Computed values

Compound  Case  Functional  Remark  Result
reactant complex of the gas-phase reaction Ru(cymene) + Si(NH2)4 → RuH(NHSi(NH2)3)(cymene)  triplet; second reactant: a molecular model of an amino group; surface modeled: silicon nitride; cymene: p-cymene  ωB97X-D3(BJ)  -  H-N distance (bond that the reaction breaks) 1.01 Å; H-N Mayer bond order (bond that the reaction breaks) 0.93; Ru-H distance (bond that the reaction forms) 2.70 Å; Ru-H Mayer bond order (bond that the reaction forms) 0.00; Ru-N distance (bond that the reaction forms) 2.24 Å; Ru-N Mayer bond order (bond that the reaction forms) 0.36
Ru(hfac)(CO)$_2$* → Ru(CO)$_2$* + hfac* on the Ru(0001) surface  hfac: hexafluoroacetylacetonate  rev-vdW-DF2  the saddle has no imaginary mode on a rigid slab; the barrier may be too low, as DFT didn't follow the whole path  Ru-O distance in the transition state (breaking bond) 2.69 Å; net Bader charge on the adsorbate in the transition state -1.76 e; zero-point correction to the forward barrier -0.02 eV